First-principles data

- CH3O adsorbed on the (10-15) face of ruthenium already covered with 1.8 cyclopentadienyl ligands per square nanometer, supercell area of 1.69 nm²: optB88-vdW//rev-vdW-DF2 (remark: the same calculation in rev-vdW-DF2 missed its lab check on clean surfaces; the clean surface's cell may differ in width) coverage-induced change in adsorption energy from the clean surface (positive if weaker) 0.10 eV
- Rh(EtCp)(CO)2 adsorbed on Rh(111) precovered with 10.2 O per nm², supercell area of 1.57 nm²: RPBE//rev-vdW-DF2 (remark: the same calculation in rev-vdW-DF2 missed its lab check on clean surfaces; it may split as it lands) coverage-induced change in adsorption energy from the clean surface (positive if weaker) 1.50 eV
- MoOCl4(ads) on Al-precovered Mo(110) with an Al areal density of 14.3 × 10^14 cm⁻², supercell area of 1.12 nm²: RPBE//rev-vdW-DF2 (remark: the same calculation in rev-vdW-DF2 missed its lab check on clean surfaces; it may split as it lands; an adsorbed state may be short-lived; the clean surface was searched harder than the layer) coverage-induced change in adsorption energy from the clean surface (positive if weaker) 1.34 eV